Computed values

| Formula | Case | Method | Remark | lg(A/s⁻¹) for the forward reaction of the adsorbed reactant, T = 250 °C | Base-10 logarithm of the unimolecular rate constant from the adsorbed state in s⁻¹ at 250 °C |
|---|---|---|---|---|---|
| clean amorphous HfO2 | reaction Ru(tmm)(CO)3 → Ru(tmm)(CO)2* + CO (Ru(tmm)(CO)3 = tricarbonyl(trimethylenemethane)ruthenium) at a full inhibitor layer of butanethiol (bound by BuSH → C4H9S* + H*; 0.8 per nm²), 1.19 nm² cell, gas at 10 Pa | transition-state theory on r2SCAN+rVV10 | not checked against measurements; from a constrained structure, not a true saddle; one patch of a glass that a learned potential made; with estimated vibrations | 12.2 | -7.5 |